Calculated properties

Calculations on Sc on Hf's site next to W on Hf's site in monoclinic HfO2 [P21/c] (charge -1, spin 1, about C1 symmetry, nucleus: W with 7 O at 1.99 to 2.21 Å, part of the defect and with the most spin) with DD-PBE0 on HSE06 geometries (remark: transition-metal guests' couplings missed their lab check; the orbital term is left out, and may be large; the isotropic part lacks core polarization) yield an axial part b of the tungsten-183 hyperfine interaction (A∥ = a_iso + 2b) of 10.2 MHz.